First-principles data

compound, symmetry, theory, cell volume per atom [Å^3/atom]
PbZn4S3Se2, "Imm2, no. 44", DFT-PBEsol, 22.9
Nb4W2Si3Ge, "Cm, no. 8", PET-MAD-S 1.6 (machine-learned potential), 15.4